Formula	Space group	Case	Functional	Remark	Result
the reaction Mo(CH2CHCHCH2)2* → Mo(CH2CHCHCH2)(CH2CHCHCH)* + H* on Mo(110)	-	-	harmonic transition-state theory on rev-vdW-DF2	this method missed its lab check on barriers; the barrier may be far too high, as the path may not begin at the reactant's lowest pose	log10(k_1/s⁻¹), forward step, T = 200 °C 4.0; log10(k_1/s⁻¹), forward step, T = 300 °C 5.6; log10(k_1/s⁻¹), forward step, T = 400 °C 6.8; log10 of the reverse rate coefficient in s⁻¹ per surface site at 300 °C, for unit coverages of the reacting species 1.3
O vacancy capturing one H in amorphous In-Zn-O (In:Zn = 5:1)	-	q = +1, μ₃-H with r(In–H) = 2.02, 2.13, 2.40 Å and shortest r(O···H) = 2.56 Å	r2SCAN	a learned potential made the glass; this method's wavenumbers just missed their lab check	ω_max of H (harmonic) 1191 cm^-1; Bader charge of the hydrogen atom -0.52 e
isolated Mo adatom on Cu(111) with 25% Ge in the top layer	-	-	r²SCAN+rVV10 in VASP	not checked against measurements; the added element's arrangement is assumed	lowest hopping diffusion barrier 0.069 eV
otherwise hydrogen-covered silicon (001)-(2×1) surface	-	reaction SiHCl3(g) → SiHCl2* + Cl* (dissociative adsorption; SiHCl2 goes to the C atom and Cl to the Si atom) at the two atoms of one dimer (bare Si and bare C), lateral cell area of 2.36 nm²	rev-vdW-DF2//r²SCAN+rVV10	r2SCAN+rVV10 missed its lab check on barriers	activation energy from the adsorbed state 0.24 eV; energy of the transition state above the separated reactants -0.16 eV; activation energy for the back reaction 2.21 eV; E_a,overall (largest energy increase from any state to a later one) 0.24 eV
Sc_Al + O_N complex at the (21-30)-plane 180° domain wall in wurtzite AlN	-	kinked IDB*, kink spacing 2½ cells, migrating by kink motion, charge state +1, defect at fractional coordinates (0.333, 0.667, 0) and (-0.333, 0.333, 0) of the nonpolar parent cell, one defect per 82 Å² of wall	r²SCAN on r²SCAN+rVV10 geometries	not checked against measurements; uncorrected for its images' field, which can attract the wall	defect–wall interaction energy, with attraction counted as positive 0.176 eV; magnitude of the defect energy difference between the two domains 0.000 eV
Ru(0001), with a quarter layer of O in hcp hollows (2×2) versus methylated amorphous SiO2 (a model of SiOCH), with 2.8 Si-CH3 and 1.4 OH per nm²	-	initial uptake of bis(ethylcyclopentadienyl)ruthenium with no inhibitor, precursor partial pressure 10 Pa	transition-state theory on rev-vdW-DF2//r²SCAN+rVV10 (no better than guessing on published processes)	this method missed its lab check on sticking probabilities; first steps on ideal surfaces, not a film's selectivity; one patch of a glass that a learned potential made; the slab may have a lower form; this approach missed its lab check on selectivity; uptake on O-covered Ru may be too high; uptake on SiOCH may be too high	log10 of the uptake rate on O-covered Ru over that on SiOCH (250 °C) 17.8; log10 of the uptake rate on O-covered Ru over that on SiOCH (350 °C) 15.0
baddeleyite-type hafnia	-	vanadium substituting for hafnium	r2SCAN	-	V local moment for q = -2 (PAW sphere) 2.57 μB
Si2ON2 (disilicon dinitride oxide)	Cmc2_1	arsenic substituting for nitrogen (As_N)	r2SCAN	-	shortest As–N bond length, q = +2 2.22 Å; displacement of As from the lattice site in charge state +2 1.42 Å; shortest As–Si bond length, q = +1 2.20 Å; displacement of As from the lattice site in charge state +1 0.90 Å; shortest As–Si bond length, q = 0 2.19 Å; displacement of As from the lattice site in charge state 0 1.08 Å
α-quartz silica	-	vacancy–vacancy complex (V_O–V_Si), μ_tot(q = +1) = 1 μB, μ_tot(q = 0) = 0 μB	r2SCAN	one charge is never the lowest (negative U)	configuration coordinate displacement ΔQ for the +1/0 transition 3.09 amu^½ Å; largest atom displacement on changing charge state, +1/0 0.28 Å
reaction CH3NHC(a) → CH3NC(a) + H(a) on RhSi(011) in the MnP structure with Si termination (axes b < a < c)	-	-	rev-vdW-DF2	-	transition-state N–H bond length for the bond being broken 1.56 Å; magnitude of the TS imaginary frequency with the slab atoms held fixed 773 cm^-1; q_Bader(ads) at the TS -0.62 e; ZPE correction to the forward barrier -0.22 eV
reaction Ru(C2H5)Cp(CO)2* → Ru(CH3CH)Cp(CO)2* + H* on Ru(10-11)	-	-	harmonic transition-state theory on optB88-vdW//rev-vdW-DF2	the same calculation in rev-vdW-DF2 missed its lab check on barriers	log10(k_1/s⁻¹), forward step, T = 200 °C 9.3; log10(k_1/s⁻¹), forward step, T = 300 °C 10.0; log10(k_1/s⁻¹), forward step, T = 400 °C 10.5; log10 of the reverse rate coefficient in s⁻¹ per surface site at 300 °C, for unit coverages of the reacting species -3.6; log10 of the reactive sticking probability at 300 °C 0.0
HCl adsorbed at 3.4 nm⁻² on hydroxylated bixbyite In2O3(111) bearing 3.4 bridge-bonded OH per nm²	-	A = 1.78 nm² per surface cell	r²SCAN+rVV10	a rebuilt layer, which a real surface needn't reach	avg. Bader partial charge, added Cl on 1 In -0.67 e; r(Cl-In), average bond length for added Cl atoms bonded to 1 In 2.516 Å